When rhombohedral Ba2GaPt (R3m, rhombohedral) is calculated with DFT-HSE06, the average DOS within approximately ±0.4 eV of the Fermi level is 0.761 states/eV per atom.
We ran OFR2 on the Pb(Bi) defect in tetragonal AsBiCa2 (P4/mmm, tetragonal) (1 out of 8) and found that its average DOS within approximately ±0.4 eV of the Fermi level is 0.409 states/eV per atom.
We ran BEEF-vdW on the Ga(i)⁰ defect in hexagonal Co2GaHf (P63/mmc, hexagonal) (32 atoms per supercell) (remark: doubtful: the cells may be in different spin or electronic states, so their differences needn't come from the stated change) and found that its average DOS within approximately ±0.4 eV of the Fermi level is 0.807 states/eV per atom and its net spin magnetic moment per cell is 5.783 Bohr magnetons.
We ran DFT-r2SCAN on the Au(Zn) defect in tetragonal In2TiZn (P4/mmm, tetragonal) (1 out of 8) and found that its average DOS within approximately ±0.4 eV of the Fermi level is 0.358 states/eV per atom.
We ran rVV10 on Na substituting for Pt in PtTe (R-3m) (1 in 14) and found that its average DOS within approximately ±0.4 eV of the Fermi level is 0.548 states/eV per atom.
We ran r2SCAN+D3(BJ) on the P(Se) defect (site 4 of 7) in triclinic Hf2Se7Te3Zr3 (P1, triclinic) (1 out of 14) and found that its average DOS within approximately ±0.4 eV of the Fermi level is 0.148 states/eV per atom.
We ran DFT-PBEsol on trigonal AlAs2B3P2 (P3m1, trigonal) and found that its average DOS within approximately ±0.4 eV of the Fermi level is 0.207 states/eV per atom.
We ran DFT-r2SCAN on RhCu2In (I-4m2) and found that its average DOS within approximately ±0.4 eV of the Fermi level is 0.358 states/eV per atom.
We ran DFT-PBEsol on Fe3Pt4Ni (Pmma) and found that its average DOS within approximately ±0.4 eV of the Fermi level is 0.867 states/eV per atom, its spin polarisation near the Fermi level is -32.21 % and its maximum site-projected spin moment is 3.015 Bohr magnetons.
When the V(Au)⁰ defect in cubic Ag7Au (Fm-3m, cubic) (32 atoms per supercell) is calculated with DFT-PBEsol (remark: doubtful), the average DOS within approximately ±0.4 eV of the Fermi level is 0.265 states/eV per atom.
When the V(Mg)⁰ defect (next to 10 Mg and 2 Y) in hexagonal Mg14MnY (P-6m2, hexagonal) (32 atoms per supercell) is calculated with DFT-HSE06, the average DOS within approximately ±0.4 eV of the Fermi level is 0.424 states/eV per atom, the spin polarisation near the Fermi level is -2.89 % and the net spin magnetic moment per cell is 9.525 Bohr magnetons.
We ran DFT-PBEsol on the Al(Ga) defect in hexagonal Ag3CaGa2 (P6/mmm, hexagonal) (1 out of 12) and found that its average DOS within approximately ±0.4 eV of the Fermi level is 0.391 states/eV per atom.
We ran DFT-HSE06 on Ag substituting for Mg (14-fold site) in Mg4Zn3 (P6/mmm) (1 in 24) and found that its average DOS within approximately ±0.4 eV of the Fermi level is 0.275 states/eV per atom.
When monoclinic CoNi2Pd (Cm, monoclinic) is calculated with r2SCAN+rVV10, the average DOS within approximately ±0.4 eV of the Fermi level is 1.048 states/eV per atom, the spin polarisation near the Fermi level is -67.28 % and the maximum site-projected spin moment is 2.079 Bohr magnetons.
We ran DFT-PBEsol on Mg2CrMn3S8 (R-3m) and found that its average DOS within approximately ±0.4 eV of the Fermi level is 0.598 states/eV per atom, its spin polarisation near the Fermi level is -67.68 % and its maximum site-projected spin moment is 2.611 Bohr magnetons.
We ran DFT-PBEsol on BaSr2Al2SnO9 (P-3m1) and found that its average DOS within approximately ±0.4 eV of the Fermi level is 0.644 states/eV per atom and its excess enthalpy over a mechanical mixture of P-3m1 Sr3Al2SnO9 and P-3m1 Ba3Al2SnO9 is 6.737 meV per atom.